Simulation summary

At the PBE level, trigonal WMoN₂ (P3̄m1, trigonal) (under biaxial strain of +2% in the (0001) plane) shows a strain normal to the (0001) plane of -1.196 %.